Simulation summary

- cubic HfRuRhGa in F-43m, #216, +1.5% biaxial strain in the (001) plane: HSE06 electronic DOS in a window of about ±0.2 eV centered on the Fermi energy 0.053 states/eV per atom, strain-induced change in total energy 8.426 meV atom⁻¹, average of the two in-plane principal stresses (tension taken as positive) 5.858 GPa
- rhombohedral CdIn<sub>2</sub>SnO<sub>6</sub> in R3, #146, -1.5% uniaxial strain along [1-100]: PBEsol (remark: doubtful) static ε<sub>r</sub> 13